| compound | space group | functional | remark | ΔH_mix relative to Sc2IrNi3 (R-3m) and Sc2IrPt3 (R-3m) [meV atom⁻¹] |
|---|---|---|---|---|
| PtNi2IrSc2 | C2/m, #12 | GGA-PBEsol | doubtful: the cell and its end members may not have kept one structure | -52.99 |